DFT results

SevenNet-l3i5 (machine-learned potential) run on WTi3O8 (C222), -3% biaxial strain in the (010) plane finished: volume = 12 Å³/atom
SevenNet-l3i5 (machine-learned potential) run on InGa2Al2As5 (I-4m2) finished: volume = 25 Å³/atom